* Zr4SSe7 in C2: TPSS (remark: doubtful) harmonic average of the effective mass of holes over crystal directions 2.732 m_e
* WVSeTe3 in P3m1: rev-vdW-DF2 magnetic moment 0.1 μB/atom
* CaF2-type NiSi2: PET-MAD-S 1.6 (machine-learned potential) (remark: without LO-TO splitting) ω_max(Γ) 330 cm⁻¹
* PbSb2Te4 in R-3m, +4.5% biaxial strain in the (0001) plane, other dimensions held: r²SCAN+rVV10 mean distance to the closest neighbouring atom 3.151 Å, smallest first-neighbour distance of antimony 3.068 Å, longest center-to-vertex distance in the Sb coordination polyhedron 3.256 Å
* In6PAs5 in Pm: r²SCAN ΔHf -0.4 eV per atom
* Nb2InC MAX phase in P63/mmc, +0.75% biaxial strain in the (11-20) plane: revTPSS calculated electronic band gap 0.0 eV [experiment: unstrained Nb2InC (P63/mmc): band gap = 0 eV (a metal, no gap)]
* Nb2Mo2O11 in R-3m: PBE+D3(BJ) electron effective mass 0.68 m_e
* BaSrTi2O6 in Fm-3m, -3% uniaxial strain along [111]: PBEsol lowest optical-branch frequency at the BZ center (negative for an imaginary mode) -107.3 cm⁻¹
* YLu2ScO6 in R3, -1% biaxial strain in the (11-20) plane: r²SCAN electron effective mass 0.55 m_e
* 8H-SiC, +2% biaxial strain in the (0001) plane: PBEsol static dielectric constant ε0 11 [experiment: unstrained SiC (phase not stated): static permittivity = 10 (300 K)]
* In3GaPAs3 in Pmm2: MACE-MPA-0 (machine-learned potential) (remark: without LO-TO splitting) ω_max(Γ) 306 cm⁻¹
* KGeAsCl2 in P-6m2: MACE-MPA-0 (machine-learned potential) V/N 30 A^3/atom